DFT (r2SCAN) run on YSc3In2N6 in P3m1, trigonal, +1.5% biaxial strain in the (10-10) plane finished: lowest optical phonon frequency at Γ (imaginary shown as negative) = 70.80 cm-1
PET-MAD-S 1.6 (machine-learned potential) run on VRu2Zn in P4/mmm, tetragonal, -1.5% uniaxial strain along [110] finished: lowest optical phonon frequency at Γ (imaginary shown as negative) = 119.9 cm-1
vdW-DF-C09 run on ScHBr2 in P63/mmc, hexagonal finished: lowest optical phonon frequency at Γ (imaginary shown as negative) = 26.62 cm-1
r²SCAN+D3(BJ) run on nitrogen in P63/mmc, hexagonal, +4.5% uniaxial strain along [11-20], other dimensions held finished: lowest optical phonon frequency at Γ (imaginary shown as negative) = -54.74 cm-1
r²SCAN+D3(BJ)-ATM run on Rb2Li2ZnCdSe4 in C222, orthorhombic finished: lowest optical phonon frequency at Γ (imaginary shown as negative) = 56.99 cm-1, mean high-frequency relative permittivity = 4.657, zero-frequency electronic refractive index (directional average) = 2.158
DFT-PBEsol run on MoSi in P4/nmm, tetragonal finished: lowest optical phonon frequency at Γ (imaginary shown as negative) = 223.3 cm-1, phonon-limited basal-plane resistivity at 300 K = 15.67 μΩ·cm, phonon contribution to the c-axis resistivity at 300 K = 21.16 μΩ·cm, electron-phonon coupling constant λ = 0.232, mean free path of electrons at 300 K = 11.04 nm
PET-MAD-S 1.6 (machine-learned potential) run on Ba2AuCu in Amm2, orthorhombic finished: lowest optical phonon frequency at Γ (imaginary shown as negative) = 59.65 cm-1
DFT-PBEsol run on ScFeGa5 in P4/mmm, tetragonal finished: lowest optical phonon frequency at Γ (imaginary shown as negative) = 98.16 cm-1
DFT-PBEsol run on Cu2Te2S in C2/m, +3% biaxial strain in the (001) plane finished: lowest optical phonon frequency at Γ (imaginary shown as negative) = 35.73 cm-1
DFT (LDA) run on Al2BP2As in P3m1, trigonal finished: lowest optical phonon frequency at Γ (imaginary shown as negative) = 87.27 cm-1
DFT-PBEsol run on Sc6InGa2S3 in C2/m, monoclinic finished: lowest optical phonon frequency at Γ (imaginary shown as negative) = 57.26 cm-1
MACE-MPA-0 (machine-learned potential) run on Ti4In3 in P6/mmm finished: lowest optical phonon frequency at Γ (imaginary shown as negative) = 48.48 cm-1